Computed values

formula & symmetry & case & functional & calculated energy gap [eV] \\
\hline
Ba3As(11-20) slab & R-3m, no. 166 & 9.2 Å film & HSE12s & 0.0 \\